Simulation summary

amorphous InGaZnO₄ with a low mass density of 5.53 g cm⁻³, O atom (bonded to 2 In and 1 Ga; 2.79 Å from the defect) at interstitial H (charge -1; as H on metal; nearest metals In at 1.7 Å, Ga at 2.9 Å, In at 2.9 Å, Ga at 3.4 Å and Ga at 3.5 Å) by r2SCAN (remark: such values missed their lab check; a learned potential made the glass; usually not the lowest form at this charge; includes a lasting rearrangement of the glass) => quadrupole coupling C_Q of ¹⁷O 4.08 MHz, field-gradient asymmetry η 0.20
the reaction CH3I* → CH3* + I* on N/Ti-terminated TiN(100) by harmonic transition-state theory on RPBE//rev-vdW-DF2 => log10 of the backward rate constant in s⁻¹ (300 °C, per site at unit coverages) -3.5, log10 of the reaction probability per collision from the gas (300 °C) -6.6
amorphous Ga-Zn oxide (Ga:Zn = 1:5), O atom (neighbours Zn at 1.91 Å (which has 4 O), Zn at 1.96 Å (4 O), Zn at 2.01 Å (4 O), Zn at 2.02 Å (4 O); 3.06 Å from the defect) at an O vacancy (charge +1; the missing O was bonded to 4 Zn; nearest metals Zn at 2.0 Å, Zn at 2.0 Å, Zn at 2.1 Å, Zn at 2.2 Å and Zn at 2.8 Å) by r2SCAN (remark: not checked against measurements; a learned potential made the glass; it may ionize in a larger cell; this form is never the stable one in HSE06) => isotropic ¹⁷O hyperfine coupling -50.3 MHz, principal ¹⁷O hyperfine value (smallest in size) -44.1 MHz, principal ¹⁷O hyperfine value (middle in size) -44.2 MHz, principal ¹⁷O hyperfine value (largest in size) -62.5 MHz
gas-phase reaction Al(NMe2)(OiPr)2 → Al(NMe2)(OiPr) + OiPr by CCSD(T)//PBE0-D3(BJ) (remark: not checked against measurements) => bond dissociation enthalpy at 298 K 490.9 kJ/mol
bare Mo(110) slab, reaction [O]* + Mo(CO)6 → [O]Mo(CO)5* + CO at a full inhibitor layer of CF3COOH (bound by CF3COOH → C2OF3* + O* + ½ H2; 3.9 per nm²), less one molecule per cell,, surface cell area 1.54 nm² by optB88-vdW//r2SCAN+rVV10 (remark: not checked against measurements) => reaction energy (from the separated reactants to the adsorbed products) 0.08 eV, reaction energy (from the separated reactants to the separated products) 0.68 eV
the reaction Mo(NH3)F2* → Mo(NH3)F* + F* on Mo/N-terminated β-Mo2N(001) by harmonic transition-state theory on rev-vdW-DF2 (remark: this method missed its lab check on barriers) => log10 of the forward rate constant in s⁻¹ (200 °C) 4.3, log10 of the forward rate constant in s⁻¹ (300 °C) 5.7, log10 of the forward rate constant in s⁻¹ (400 °C) 6.8, log10 of the backward rate constant in s⁻¹ (300 °C, per site at unit coverages) 10.1
hydroxylated hexagonal La2O3(0001), with 10.0 OH per nm², C atom (in C6H16HfN2; bonded to 3 H and C; one of 2 alike) of the adsorbed product of the step O-H* + O-Hf(NEtMe)3* → (O)2Hf(NEtMe)2* + HNEtMe (earlier: Hf(NEtMe)4 binds at O-H and loses NEtMe as HNEtMe), coverage 0.83 per nm² by r2SCAN ΔSCF on r2SCAN+rVV10 geometries (remark: not checked against measurements; one of several forms of this termination; the surface is metastable, as it has a lower form; the product may have lower forms) => initial-state part of the C 1s shift (relative to C bonded to 3 H and C in gaseous Hf(NEtMe)4) -0.68 eV
SiMeCl3 adsorbed on Ru(0001), with a quarter layer of O in hcp hollows (2×2), coverage 0.99 per nm², reacted: split into SiCH3Cl (on O and Ru) and 2 × Cl (on Ru), 2 Si-Cl bonds opened by rev-vdW-DF2 (remark: not checked against measurements; other products may be lower) => reactive adsorption energy from the gas (negative if exothermic) -2.49 eV
Al/W(110) adlayer system with atomic Al, supercell area of 1.14 nm² by RPBE//rev-vdW-DF2 (remark: not checked against measurements) => mean formation energy per adsorbate (0.9 per nm², against Al(s)) -0.45 eV, mean formation energy per adsorbate (8.8 per nm², against Al(s)) -0.85 eV, mean formation energy per adsorbate (10.5 per nm², against Al(s)) -0.87 eV, mean formation energy per adsorbate (12.3 per nm², against Al(s)) -0.82 eV, mean formation energy per adsorbate (14.1 per nm², against Al(s)) -0.78 eV
monoclinic ZrO₂(010) sandwiched between TiN(001) electrodes with an excess of 5.5 O atoms/nm², O atom (bonded to 3 Ti at 1.88 to 2.05 Å; bonded to the added Ti; 1.8 Å into the monoclinic ZrO2(010) from the electrode's outer plane) at Ti on Zr's site (3.0 Å into the monoclinic ZrO2(010) from the electrode's outer plane) in a stack by r2SCAN ΔSCF (remark: atoms' shifts narrowly missed their lab check; one small model of the interface) => core-level O 1s binding-energy shift (relative to the same atom without the defect) 0.21 eV
Ce-substituted α-PbO₂-type TiO₂ (3 Ce_Ti per 8 f.u.), single quasirandom atomic arrangement, relaxed to σij = 0 by PBEsol (remark: the same calculation in r2SCAN+rVV10 missed its lab check; the α-PbO2-type cell is partly reconstructed; these methods wrongly put other TiO2 phases below rutile; the α-PbO2-type cell's phonons weren't tested) => energy relative to the rutile phase -51.3 meV per formula unit
bilayer of GaSe-type In2SSe (Se-In-In-S from the bottom) on InSe in AbbA CaaC stacking, anion positions in capital letters, lowest plane first, strained to remove the lattice mismatch by optB86b-vdW (remark: not checked against measurements) => electrostatic potential step (vacuum above minus below) -217.6 mV, interlayer shear mode of rigid layers 13.2 cm-1, interlayer breathing mode of rigid layers 24.0 cm-1